DFT results

| Crystal | Space group | Functional | Average volume per atom [Å^3/atom] |
|---|---|---|---|
| CsTaWO₆ | Imma | r2SCAN+rVV10 | 15 |